Calculated properties

LDA run on 1T-HfTe2 [P-3m1] finished: electronic density of states near the Fermi level (within about 0.2 eV) = 0.316 states/eV per atom, average vF = 5.603 10⁵ m/s
r2SCAN run on MoTiHf2C4 [C2/m], [010] axis strained by -1.5%, remaining dimensions unchanged finished: electronic density of states near the Fermi level (within about 0.2 eV) = 0.330 states/eV per atom, strain energy Es = 4.523 meV/atom, applied uniaxial stress (σ > 0 for tension) = -8.572 GPa